- KRbAsOF5 (Imm2): HSE06 Rb2AsOF5–K2AsOF5 mixing energy (I4mm endmembers as reference) 2.999 meV atom⁻¹